{"compound": "rhombohedral tetraaluminium tricarbide", "system": "substitutional nitrogen on the carbon site (4-fold site), -1.5% (0001) epitaxial strain, dopant fraction 1/12", "method": "DFT (PBEsol)", "lattice parameter a [Å]": 3.289, "cell parameter along the c axis [Å]": 25.03, "doped-site bond distance d_avg, averaged over the 4 nearest neighbours [Å]": 1.912, "relative change in volume per atom [%]": -0.279}
{"compound": "hR6-calcium disilicide", "method": "DFT (PBEsol)", "lattice parameter a [Å]": 3.853, "cell parameter along the c axis [Å]": 29.84, "measured": "a = 3.88, c = 30.4 Å (C12 (CaSi2 type), hexagonal axes)"}
{"compound": "CuAlTe2 (copper aluminium ditelluride)", "space_group": "I-42d", "system": "substitutional magnesium on the aluminum site, site fraction 1/8", "method": "DFT (PBEsol)", "lattice parameter a [Å]": 5.988, "cell parameter along the c axis [Å]": 12.07, "doped-site bond distance d_avg, averaged over the 4 nearest neighbours [Å]": 2.746, "relative change in volume per atom [%]": 0.701}
{"compound": "Hg2Mg2S3Se", "space_group": "P3m1", "system": "Al substituting for Hg (site 1 of 2), 12.5% Al", "method": "DFT (PBE)", "lattice parameter a [Å]": 4.184, "cell parameter along the c axis [Å]": 13.58, "doped-site bond distance d_avg, averaged over the 4 nearest neighbours [Å]": 2.315, "relative change in volume per atom [%]": -0.755}
{"compound": "TaNb3N4", "space_group": "Imm2", "system": "Bi substituting for Nb (site 2 of 2), 6.67% Bi", "method": "r2SCAN meta-GGA", "lattice parameter a [Å]": 2.984, "b-axis lattice constant [Å]": 11.28, "cell parameter along the c axis [Å]": 5.174, "doped-site bond distance d_avg, averaged over the 6 nearest neighbours [Å]": 2.424, "relative change in volume per atom [%]": 2.271}
{"compound": "WMoS2Se2", "space_group": "P3m1", "system": "-1.5% biaxial strain in the (0001) plane", "method": "rVV10", "lattice parameter a [Å]": 3.165, "cell parameter along the c axis [Å]": 13.01}
{"compound": "1T-NiTe2", "space_group": "P-3m1", "system": "Pb substituting for Ni, 1 in 9", "method": "DFT (PBEsol)", "lattice parameter a [Å]": 3.928, "cell parameter along the c axis [Å]": 5.214, "doped-site bond distance d_avg, averaged over the 6 nearest neighbours [Å]": 2.917, "relative change in volume per atom [%]": 6.089}
{"compound": "Ga3AsSb2", "space_group": "Imm2", "method": "DFT (PBE)", "lattice parameter a [Å]": 4.295, "b-axis lattice constant [Å]": 12.87, "cell parameter along the c axis [Å]": 6.052, "crystallographic density Dx [g/cm³]": 5.239, "nearest-neighbor distance averaged over all atoms [Å]": 2.567, "smallest interatomic separation [Å]": 2.505}
{"compound": "copper tin phosphide (Cu4SnP10)", "space_group": "R3m", "system": "substitutional oxygen on the phosphorus site (site 1 of 4), site fraction 1/20", "method": "r2SCAN meta-GGA", "lattice parameter a [Å]": 7.216, "cell parameter along the c axis [Å]": 17.58, "doped-site bond distance d_avg, averaged over the 4 nearest neighbours [Å]": 2.375, "relative change in volume per atom [%]": -2.013}
{"compound": "Sc2GaAlN4", "space_group": "P3m1", "method": "DFT (PBEsol)", "lattice parameter a [Å]": 3.319, "cell parameter along the c axis [Å]": 10.50}
{"compound": "Fe-Co-Ni compound FeCoNi", "space_group": "P3m1", "method": "DFT (PBE)", "lattice parameter a [Å]": 2.501, "cell parameter along the c axis [Å]": 6.204, "crystallographic density Dx [g/cm³]": 8.575, "nearest-neighbor distance averaged over all atoms [Å]": 2.501, "smallest interatomic separation [Å]": 2.501}
{"compound": "Mg2SnO4", "space_group": "Pbam", "method": "DFT (PBE)", "lattice parameter a [Å]": 5.214, "b-axis lattice constant [Å]": 9.939, "cell parameter along the c axis [Å]": 3.109, "crystallographic density Dx [g/cm³]": 4.768, "nearest-neighbor distance averaged over all atoms [Å]": 2.052, "mean nearest-neighbour (NN) distance of magnesium for a coordination number of 6 [Å]": 2.167, "measured": "Mg2SnO4 (spinel, Fd-3m): density = 4.864 g/cm³ (X-ray density)"}
{"compound": "HfPN3", "space_group": "Amm2", "system": "As substituting for P, 1 in 6", "method": "r2SCAN meta-GGA", "lattice parameter a [Å]": 2.983, "b-axis lattice constant [Å]": 5.509, "cell parameter along the c axis [Å]": 8.757, "doped-site bond distance d_avg, averaged over the 4 nearest neighbours [Å]": 1.814, "relative change in volume per atom [%]": 1.750}
{"compound": "TiO2 (titanium(IV) oxide)", "space_group": "Pnma", "system": "substitutional scandium on the titanium site, site fraction 1/8", "method": "DFT (PBEsol)", "lattice parameter a [Å]": 6.086, "b-axis lattice constant [Å]": 3.799, "cell parameter along the c axis [Å]": 8.872, "doped-site bond distance d_avg, averaged over the 5 nearest neighbours [Å]": 2.026, "relative change in volume per atom [%]": 3.563}
{"compound": "scandium vanadium germanide (ScVGe2)", "space_group": "Pmn2_1", "method": "DFT (PBE)", "lattice parameter a [Å]": 3.744, "b-axis lattice constant [Å]": 6.900, "cell parameter along the c axis [Å]": 5.201, "crystallographic density Dx [g/cm³]": 5.962, "nearest-neighbor distance averaged over all atoms [Å]": 2.594, "smallest interatomic separation [Å]": 2.558}
{"compound": "Ga3Te2Se", "system": "substitutional chlorine on the tellurium site (site 4 of 4) in a sheet, site fraction 1/12", "method": "DFT (PBEsol)", "lattice parameter a [Å]": 3.988, "b-axis lattice constant [Å]": 23.00, "thickness excluding van der Waals radii [Å]": 5.521, "doped-site bond distance d_avg, averaged over the 3 nearest neighbours [Å]": 2.545, "ΔA_atom/A_atom [%]": 0.560}